Computed values

We ran r2SCAN+D3(BJ) on rhombohedral Ca₃Sb₂S₄Te₂ in R3̄m ((0001) biaxial strain, ε = -0.75%) and found that its volume is 26 Å³/atom.